Task: estimate the a fit to the RPA's screening (on r2SCAN's bands) result for La2O4TeTh (No. 123).
Answer: inverse range of the dielectric screening 1.34 Å⁻¹

Q: What does a fit to the RPA's screening (on r2SCAN's bands) give for NaLa5Ti5O18 (R3)?
A: The inverse range of the dielectric screening is 1.44 Å⁻¹.

Q: What does a fit to the RPA's screening (on r2SCAN's bands) give for CsH4O4Sb (No. 5)?
A: The inverse range of the dielectric screening is 1.27 Å⁻¹.

Task: estimate the a fit to the RPA's screening (on r2SCAN's bands) result for wurtzite gallium(III) antimonide.
Answer: inverse range of the dielectric screening 1.17 Å⁻¹